First-principles data

Q: What does HSE give for TiNbRu3Ga (Amm2) (+3% uniaxial strain along [001])?
A: The computed band gap is 0.00 eV.

Q: What does GGA-PBEsol give for SrCaY2Au4Zn4 (C2/m, monoclinic) ((001)-plane biaxial strain: +2.4%)?
A: The computed band gap is 0.00 eV.

Task: estimate the WC result for TaAg2In (F-43m, cubic).
Answer: computed band gap 0.00 eV

Task: estimate the PBEsol+DMFT result for Cr2MoMn (R-3m, rhombohedral).
Answer: computed band gap 0.00 eV

Task: estimate the QSGW result for H4PF (P-43m, cubic).
Answer: computed band gap 9.26 eV

Q: What does GGA-PBEsol give for LiIn2SbTe2 (I-4m2, tetragonal)?
A: The computed band gap is 0.37 eV.

Q: What does HSE give for ordered In0.2Ga0.8Sb (I-4m2, tetragonal)?
A: The computed band gap is 0.53 eV.

Q: What does HSE give for PdAg5 (Cmmm, orthorhombic) ((100)-plane biaxial strain: +0.8%)?
A: The computed band gap is 0.00 eV.